Computed values

Q: What does DFT-PBEsol give for Li2PbGeSe4 [No. 121]?
A: The heat of formation is -0.72 eV per atom.